When the Ge_Si defect in 4H-silicon carbide in #186 (polytype 4H, defect charge 0, Si position with 4-fold C coordination at 1.89-1.90 Å) is calculated with r²SCAN (remark: such values missed their lab check; the frozen core may make Si's shifts 10 to 20% too large), the ΔEB(Si 2p) relative to the perfect crystal (initial state, mean of 11 atoms 3.1 Å from the defect centre) is -0.03 eV. When the Al_Si-Pt_Si complex in silicon (defect charge of -1) is calculated with r²SCAN (remark: such values missed their lab check; the ground state's spin is unsure; one k-point can split like atoms by about 0.3 eV; the frozen core may make Si's shifts 10 to 20% too large), the initial-state ΔEB(Si 2p), defective minus perfect crystal, for a single atom 2.8 Å from the defect centre (lower signed value of 2 site types there) is -0.21 eV, the initial-state chemical shift of the silicon 2p binding energy, referenced to the perfect lattice, for the atom with the higher value of 2 distinct kinds lying 2.8 Å from the centre of the defect is -0.03 eV, the Si 2p binding energy shift relative to defect-free bulk in the initial-state approximation (single atom 2.9 Å from the defect centre) is -0.84 eV, the ΔEB(Si 2p) relative to the perfect crystal (initial state, mean of 2 atoms 3.1 Å from the defect centre) is -0.68 eV, the Si 2p binding energy shift relative to defect-free bulk in the initial-state approximation (single atom 3.2 Å from the defect centre) is -0.83 eV and the Si 2p binding energy shift relative to defect-free bulk in the initial-state approximation (single atom 3.8 Å from the defect centre) is -0.16 eV. When the Ir_Si defect in beta-silicon nitride (defect charge of +1) is calculated with r²SCAN (remark: such values missed their lab check; the frozen core may make Si's shifts 10 to 20% too large), the Si 2p binding energy shift relative to defect-free bulk in the initial-state approximation (single atom 2.9 Å from the defect centre) is 0.76 eV, the ΔEB(Si 2p) relative to the perfect crystal (initial state, mean of 2 atoms 3.0 Å from the defect centre) is 0.36 eV, the Si 2p BE(defective) − BE(pristine), initial state only, 2-atom mean for the lower-valued of 2 kinds of site at 3.1 Å from the defect centre is 0.41 eV, the initial-state chemical shift of the silicon 2p binding energy, referenced to the perfect lattice, for the atom with the higher value of 2 distinct kinds lying 3.1 Å from the centre of the defect is 0.63 eV, the ΔEB(Si 2p) relative to the perfect crystal (initial state, mean of 2 atoms 3.3 Å from the defect centre) is 0.42 eV and the ΔEB(Si 2p) relative to the perfect crystal (initial state, mean of 2 atoms 3.6 Å from the defect centre) is 0.69 eV. When N on O's site in alpha-quartz SiO2 in P3221 (charge -1) is calculated with r²SCAN (remark: such values missed their lab check; the frozen core may make Si's shifts 10 to 20% too large), the ΔEB(Si 2p) relative to the perfect crystal (initial state, mean of 2 atoms 1.6 Å from the defect centre) is -2.20 eV, the initial-state ΔEB(Si 2p), defective minus perfect crystal, for a single atom 3.4 Å from the defect centre (lower signed value of 2 site types there) is -0.93 eV, the initial-state chemical shift of the silicon 2p binding energy, referenced to the perfect lattice, for the atom with the higher value of 2 distinct kinds lying 3.4 Å from the centre of the defect is -0.74 eV and the Si 2p binding energy shift relative to defect-free bulk in the initial-state approximation (single atom 3.5 Å from the defect centre) is -0.92 eV. When the B_Si-O_N complex in sinoite (disilicon dinitride oxide) (defect charge of 0) is calculated with r²SCAN (remark: such values missed their lab check; the frozen core may make Si's shifts 10 to 20% too large), the Si 2p binding energy shift relative to defect-free bulk in the initial-state approximation (single atom 2.4 Å from the defect centre) is 0.22 eV, the Si 2p binding energy shift relative to defect-free bulk in the initial-state approximation (single atom 2.5 Å from the defect centre) is 0.19 eV, the Si 2p binding energy shift relative to defect-free bulk in the initial-state approximation (single atom 2.8 Å from the defect centre) is 0.13 eV, the Si 2p binding energy shift relative to defect-free bulk in the initial-state approximation (single atom 2.9 Å from the defect centre) is 0.11 eV, the Si 2p binding energy shift relative to defect-free bulk in the initial-state approximation (single atom 3.4 Å from the defect centre) is -0.03 eV and the initial-state ΔEB(Si 2p), defective minus perfect crystal, for a single atom 3.5 Å from the defect centre (lower signed value of 2 site types there) is -0.13 eV. We ran r²SCAN on the P_Ge-F_i complex in zinc-blende Si0.5Ge0.5 in #216 (ordered alloy, q = 0) (remark: such values missed their lab check; one k-point can split like atoms by about 0.3 eV; the frozen core may make Si's shifts 10 to 20% too large) and found that its Si 2p binding energy shift relative to defect-free bulk in the initial-state approximation (single atom 0.5 Å from the defect centre) is 0.51 eV, its ΔEB(Si 2p) relative to the perfect crystal (initial state, mean of 3 atoms 3.8 Å from the defect centre) is 0.47 eV and its ΔEB(Si 2p) relative to the perfect crystal (initial state, mean of 3 atoms 4.0 Å from the defect centre) is -0.08 eV.